Simulation summary

DFT-r2SCAN run on CsGa7 [R-3m, no. 166] finished: interband ε2 (0.5 eV) = 6.9, interband ε2 (0.75 eV) = 8.1, interband ε2 (1 eV) = 24, interband ε2 (1.25 eV) = 28, interband ε2 (1.5 eV) = 40, interband ε2 (2 eV) = 32
DFT-r2SCAN run on AgGa2Al3 [C2/m, no. 12] finished: interband ε2 (3 eV) = 11, interband ε2 (5 eV) = 1.9